Calculated properties

| formula | symmetry | case | theory | remark | result |
|---|---|---|---|---|---|
| aluminum nitride (AlN) | - | Zn$_\text{Al}$–V$_\text{Al}$, charge 0, spin 1, about Cs symmetry, nucleus: Al with 4 N at 1.87 to 1.88 Å, 3.82 Å from the atom with the most spin, mean of 2 alike | HSE06 hybrid DFT | the ground state is unsure; may be spin-contaminated; the isotropic part lacks core polarization | isotropic ²⁷Al HFCC -14.1 MHz; b(²⁷Al) = (A$_∥$ − A$_{iso}$)/2 0.65 MHz |
| reaction of W(OH)F5 with H2O to form W(OH)2F4 and HF in the gas phase | - | - | transition-state theory with Eckart tunneling on CCSD(T)//ωB97X-D3(BJ) | the same calculation in ωB97M-V missed its lab check on rates; its basis overbinds saddles with such heavy atoms, so the barrier is probably too low | common logarithm of the high-pressure limiting rate coefficient in cm³ molecule⁻¹ s⁻¹ at 100 °C -23.4; common logarithm of the high-pressure limiting rate coefficient in cm³ molecule⁻¹ s⁻¹ at 200 °C -21.6; common logarithm of the high-pressure limiting rate coefficient in cm³ molecule⁻¹ s⁻¹ at 300 °C -20.4; common logarithm of the high-pressure limiting rate coefficient in cm³ molecule⁻¹ s⁻¹ at 400 °C -19.5 |
| clean (0001) surface of cobalt | - | recoil ejection of Co from the surface, one recoil event of 6.708 eV, momentum normal to the surface and toward the vacuum, outermost Co held to the surface by 9 Co–Co bonds, 0.63 nm² cell at 0 K | r2SCAN molecular dynamics | - | outward normal displacement of Co at t = 12.77 fs 0.59 Å; outward normal displacement of Co at t = 23 fs 1.04 Å; outward normal displacement of Co at t = 36.3 fs 1.57 Å; outward normal displacement of Co at t = 48.68 fs 2.02 Å; outward normal displacement of Co at t = 65.88 fs 2.55 Å; outward normal displacement of Co at t = 86.93 fs 3.08 Å |
| W at the Σ3(112)[1-10] symmetric tilt GB in fcc Rh | - | on Rh sites, solute coverage 5.65 atoms/nm² | LAK + Landauer transport | the same calculation in r2SCAN missed its lab check on pure metals' clean boundaries; the solute hardly binds there; the solute's site lies off the boundary plane; may not be converged | solute-induced increase in specific grain boundary resistance 0.232 fΩ m²; resistance-area product 0.580 fΩ m²; ⟨R⟩, average electron reflection probability 57.5 %; area-normalised Landauer conductance, G/A 0.9920 ×10¹⁵ S/m² |
| dissociation of adsorbed HI into adsorbed H and I on Mo(110) with 1.8 preadsorbed CH$_2$CHCHCH$_2$ per nm² | - | 1.12 nm² of surface per periodic cell | rev-vdW-DF2 | this method missed its lab check on clean surfaces' barriers; the layer has a lower arrangement that the search missed; the saddle is mainly another motion than the bond's breaking | energy barrier for the surface reaction from the adsorbed initial state 0.15 eV; reverse activation barrier from the separately adsorbed products 2.79 eV |
| CH$_2$C(CH$_2$)N on Ni/Si-terminated NiSi(111) with 2.6 preadsorbed Ni atoms/nm² | - | 1.16 nm² of surface per periodic cell | rev-vdW-DF2 | - | shortest C-Ni distance (adsorbate C, surface Ni) 2.07 Å; shortest C-Si distance (adsorbate C, surface Si) 1.97 Å; shortest N-Si distance (adsorbate N, surface Si) 1.80 Å; longest C–H bond in the adsorbed species 1.10 Å; longest C-C bond length in the adsorbate 1.50 Å; d(C–N) in the adsorbate 1.42 Å |
| a Si dangling bond (backed by three Si) near the interface of HfO2 on Si(001) | - | 0.7 Å into the Si from interface 2, the lower (001) face of Si against HfO2, total charge 0, reaction: Si• + H2O → Si-OH + H | r2SCAN+rVV10 + transition-state theory with a kT/h prefactor | one path at one site in one model; the bonds that change differ from those named; the released atom ends up bonded, not free; only one step of a longer route, starting from an intermediate; not checked against measurements | log10(k$_{reverse}$ [s⁻¹]) at 125 °C, incl. ZPE -6.4; log10(k$_{reverse}$ [s⁻¹]) at 400 °C, incl. ZPE 1.7 |
| the gas-phase protolysis NbH3Cp2 + HI → NbH3CpI + CpH | - | - | transition-state theory with Eckart tunneling on ωB97M-V//ωB97X-D3(BJ) | this method missed its lab check on rates; one step's saddle wasn't found in DFT | common logarithm of the high-pressure limiting rate coefficient in cm³ molecule⁻¹ s⁻¹ at 100 °C -33.5; common logarithm of the high-pressure limiting rate coefficient in cm³ molecule⁻¹ s⁻¹ at 200 °C -29.2; common logarithm of the high-pressure limiting rate coefficient in cm³ molecule⁻¹ s⁻¹ at 300 °C -26.3; common logarithm of the high-pressure limiting rate coefficient in cm³ molecule⁻¹ s⁻¹ at 400 °C -24.3 |
| silicon carbide (SiC) | F-43m, No. 216 | sulfur replacing silicon at the intrinsic stacking fault on the (111) plane, defect charge of 0 | r2SCAN (VASP) | not checked against measurements; a lower structure may be missing | segregation energy at the site closest to the fault plane (negative = bound) 0.060 eV; minimum segregation energy among sites near the fault, negative if attractive 0.028 eV; change in the fault energy per 1% of sites (of the Si sites, estimated for a dilute random solution) 6.1 mJ/m² |
| V_As near the In$_{0.5}$Ga$_{0.5}$P/GaAs(001) interface, with the In$_{0.5}$Ga$_{0.5}$P pseudomorphic | - | d = 4.9 Å from interface 1 into GaAs, NN: 4 Ga | HSE06 hybrid DFT | one site in one model; a metastable level; this method missed its lab check; includes rebonding | E$_T$,vert(0→-1) − E$_V$(GaAs) 1.10 eV; energy gained by relaxing the defect in charge state -1 from the geometry of charge state 0 0.45 eV; E$_T$,vert(-1→0) − E$_V$(GaAs) 0.12 eV; energy gained by relaxing the defect in charge state 0 from the geometry of charge state -1 0.53 eV; total mass-weighted displacement, 0/-1 13.8 amu^½ Å |
| ZrSe$_2$-supported ZrSSe layer (S-Zr-Se bottom to top) in AbC AbC registry | - | site letters run upward, cations lowercase and anions uppercase, layers constrained to equal in-plane lattice constants | optB86b-vdW | not checked against measurements | electrostatic potential difference (vacuum above minus vacuum below) -22.2 mV; rigid-layer shear mode frequency 18.0 1/cm; interlayer breathing mode frequency in the rigid-layer approximation 35.3 1/cm |
| ruthenium metal (Ru) | P6$_3$/mmc, No. 194 | Si-F complex (substitutional Si and off-center substitutional F on two Ru sites), supercell of 96 sites, pair distance 2.91 Å, ideal sites 2.71 Å apart, 1 shared host neighbour, F with 3 neighbouring Ru | r2SCAN meta-GGA | - | excess relaxation volume of the pair over the two separated defects combined 0.2 Å3; greatest distance moved by a host atom 0.06 Å; QTAIM atomic charge q(Si) 0.32 e; minimum Si-Ru distance 2.57 Å; offset Δr(Si) from the lattice site 0.11 Å; QTAIM atomic charge q(F) -0.68 e |
| tetragonal (P42/nmc) ZrO2 with Y on 3.12% of the cation sites and H on 1.56% of the anion sites | - | stress-free, one quasi-random Zr31YO63H cell | r2SCAN+rVV10 | - | volume per cation 33.67 Å3 |
| Co substituting for Sc at the Σ5 (310)[001] symmetric tilt grain boundary in L12 Al3Sc | - | substituting on the most open Sc site, one solute atom per 1.06 nm² | r2SCAN meta-GGA | not checked against measurements; the solute relaxes over 1 Å off that site | segregation energy E$_{seg}$ (zero: solute substituting in bulk Al$_3$Sc, negative: bound) -0.13 eV |
| hexagonal lanthana | - | Hf$_\text{La}$–Hf$_\text{La}$, charge 0, on the O site with 4 La at 2.37 to 2.45 Å, atom: Hf with 5 O at 2.06 to 2.13 Å, part of the defect | HSE06 ΔSCF on r2SCAN geometries | such values missed their lab check, which had only other elements; the frozen core may make Hf's shifts 10 to 20% too large | ΔE$_B$(Hf 4f) relative to Hf_La (q = +1) -1.25 eV |
| zircon-type hafnium orthosilicate | - | Ni$_\text{Hf}$, lowest formation energy configuration for each q | HSE06 hybrid DFT | the supercell may bias an open shell's anisotropy; not checked against measurements | sensitivity of the defect formation energy to biaxial tensile strain in the (001) plane, charge state -1, electron chemical potential at the VBM 97 meV/%; minimum ∂E$_{form}$/∂ε over orientations, uniaxial tension along [100] with lateral relaxation, charge state -1, Fermi level at E$_v$ 29 meV/%; formation energy change per unit tensile strain under [100] uniaxial stress, highest value over orientations, q = -1, E$_F$ at the valence band maximum 63 meV/% |
| polar orthorhombic (Pca21) HfO2 with Mg on 6.25% of the cation sites and Ta on 12.5% of the cation sites | - | stress-free, one quasi-random Hf26Ta4Mg2O64 cell, uniform polarization reversal through the tetragonal structure | r2SCAN+rVV10 | the tetragonal structure is distorted | cell volume per cation at the saddle point 33.03 Å3; theoretical band gap (at the transition state) 4.06 eV |
| amorphous oxide with a metal composition of In:Ga:Zn = 10:1:1 | - | H atom (neighbours In at 1.74 Å (which has 4 O), In at 1.96 Å (6 O); nearest O at 2.51 and 2.53 Å) at interstitial H (charge -1; as H on metal; nearest metals In at 1.7 Å, In at 2.0 Å, In at 3.1 Å, In at 3.5 Å and Ga at 3.7 Å) | r2SCAN meta-GGA | such values missed their lab check, which had only other elements; a learned potential made the glass; usually not the lowest form at this charge | ²H quadrupole coupling C_Q (eQV_zz/h) 0.085 MHz; EFG tensor asymmetry 0.11 |
| amorphous In-Ga-Zn oxide (In:Ga:Zn = 1:3:6) | - | O atom (bonded to 1 Ga and 3 Zn; 3.59 Å from the defect) at interstitial H (charge -1; as a hydroxyl; nearest metals Zn at 2.6 Å, Zn at 2.6 Å, Zn at 2.6 Å, Ga at 2.7 Å and Zn at 2.7 Å) | r2SCAN meta-GGA | such values missed their lab check; a learned potential made the glass; metals trap two of the electrons, and in HSE06 such forms are almost never as stable as charge +1; includes a lasting rearrangement of the glass | ¹⁷O quadrupole coupling constant (C_Q) -1.94 MHz; EFG tensor asymmetry 0.44 |
| single quintuple layer of In$_2$S$_2$Se in the α-In$_2$Se$_3$ type with S-In-S-In-Se atomic sheets from the bottom | - | reversed polarity (4-fold metal at top), cell clamped to the polar one (4-fold metal at bottom) | HSE06 on r2SCAN+rVV10 geometries | not checked against measurements | E$_{VBM}$ − E$_{vac}$(top) at 0.33 of the way from Γ to M -6.007 eV; conduction band edge at Γ with respect to the vacuum level above the slab -3.680 eV |
| H-capped diamond(111) (one H on every first-layer C) with adsorbed CO | - | intact molecule, surface coverage 1.14 nm^-2 | ωB97M-V//r2SCAN+rVV10 | not checked against measurements | binding energy to the surface (negative if bound) -0.11 eV |
| m-hafnia | - | Ti$_\text{Hf}$–N$_\text{i}$, spin magnetic moments of 0 and 1 μB in charge states +1 and 0, respectively, metastable in charge state 0 | HISS | one charge is never the lowest (negative U); the host also self-traps holes; such values missed their lab check | E$_{em}$^vert (h⁺ capture, initial q = 0) 2.73 eV; vertical photoionisation energy for hole release from charge state +1 4.83 eV |
| Be-Zr co-doped wurtzite GaN with 25% Be and 25% Zr on the cation sites | - | fully relaxed, one Ga$_{24}$Be$_{12}$Zr$_{12}$N$_{48}$ SQS, uniform switching through the layered hexagonal (P6_3/mmc) structure | r2SCAN+rVV10 | - | average anion displacement relative to the cations 1.038 Å; path-averaged effective charge of an anion -2.92 e |
| the aqueous cleavage of the Y-O bond of YCl2(H2O)-OY(OH)2(H2O) (a cluster model of Y2O3) by HCl | - | 3 further explicit waters, etchant at 1 mol/L, its parts already together, an alternative to the lowest path found, a path on which the metal first binds the new group | r2SCAN-D4/SMD//B3LYP-D4 | this method missed its lab check; the metal has fewer neighbors than in many solids, so may react far more easily than its film; the metal may hold too few waters; ωB97M-V's barriers on metals are below measured ones; forms with a further bridge, which can be much lower, were left out | Gibbs energy of activation at 25 °C taken as the largest increase from the reactants or any preceding minimum 47.6 kJ/mol |
| niobium diboride (NbB$_2$) | P6/mmm, No. 191 | Cl$_\text{i}$ migration, rate-limiting transition state for 3D diffusion, Cl with 2 B and 2 Nb neighbors | r2SCAN meta-GGA | the real crystal is probably full of vacancies, unlike this ideal one | minimum Cl-B distance 1.71 Å; minimum Cl-Nb distance 2.22 Å; separation of the chlorine atom from the closest ideal Cl-neighboring boron lattice site 1.10 Å; jump length λ of the chlorine atom 1.04 Å |
| aluminium fluoride (AlF$_3$) | - | knocked-on aluminum atom, α-AlF$_3$ structure, struck atom bonded to 6 F, 176-atom cell, T = 0 K, recoil along [0.3 0.7 -1 0.59] (four-index hexagonal axes), 9° off the nearest bond vector, passing 0.3 Å from the F atom 1.8 Å ahead, one 67.5 eV recoil run | HSE06 on r2SCAN geometries | not checked against measurements | excess energy of the relaxed damaged cell over the undamaged cell 5.47 eV |
| clean InP(110) surface | - | reaction Sb(CH3)3(g) → Sb(CH3)2* + CH3* (dissociative adsorption; Sb(CH3)2 goes to the P atom and CH3 to the In atom) at two bonded surface atoms (bare In and bare P), calculated in a cell of 1.47 square nanometers | RPBE//r2SCAN+rVV10 | not checked against measurements | adsorption energy E$_{ads}$ of the reactant (negative = exothermic) -0.21 eV; reaction energy relative to the separated reactants -0.12 eV |
| SiO$_2$ on (001) silicon under 1.5% in-plane biaxial compression | - | O atom (bonded to 2 Si at 1.63 to 1.72 Å with an angle of 135°; 2.9 Å from the defect's centre; 0.5 Å into the Si from the interface) at a Si vacancy (charge -2; 2.1 Å into the Si from the interface) in a stack | r2SCAN ΔSCF on HSE06 geometries | atoms' shifts narrowly missed their lab check; one small model of the interface | defect-induced shift in the O 1s binding energy of the same atom -1.44 eV |
| gas-phase protolysis Nb((CH3)3CN)(N(CH3)2)3 + H2O2 → Nb((CH3)3CN)(N(CH3)2)2(OOH) + HN(CH3)2 | - | - | ωB97X-D3(BJ) | - | S(products) − S(reactants) at 298 K and 1 bar 9.6 J/(mol K); ΔZPE of reaction 5.6 kJ/mol |
| a-InZnO (In:Zn = 1:3) | - | In atom (with a share of the trapped electrons; neighbours O at 2.16, 2.23, 2.25, 2.37 and 2.56 Å; nearest metal Zn at 2.91 Å; 3.02 Å from the defect) at interstitial H (charge -1; as a hydroxyl; nearest metals In at 2.4 Å, In at 2.5 Å, Zn at 2.6 Å, Zn at 2.8 Å and In at 3.0 Å) | LAK ΔSCF on r2SCAN geometries | not checked against measurements; a learned potential made the glass; it may ionize in a larger cell; metals trap two of the electrons, and in HSE06 such forms are almost never as stable as charge +1; without the cell's charged background, about 0.2 eV higher per unit of positive charge | In 3d BE shift vs. mean In BE of the defect-free film -0.49 eV |
| monoclinic ZrO2 | P21/c | Mg on Zr's site next to Si on Zr's site, charge -2, atom: Si with 4 O at 1.64 to 1.73 Å and 1 Mg at 2.87 Å, part of the defect | PBEsol ΔSCF on r2SCAN geometries | such values missed their lab check; the frozen core may make Si's shifts 10 to 20% too large | ΔE$_B$(Si 2p) relative to Si_Zr (q = 0) -0.62 eV |
| tungsten carbide (WC) | P-6m2, No. 187 | self-supporting film (orientation (10-10), thickness 3.03 nm), asymmetric slab of 24 atomic layers, C-terminated top surface, T = 300 K, transport along [0001], projected onto atomic spheres | r2SCAN meta-GGA | magnetic here, unlike the bulk, perhaps spuriously; functionals differ widely on its moments; another spin state competes | proportion of conductance from surface states in the ballistic limit (weight within 5 Å of the surface exceeding 75%) 50 % |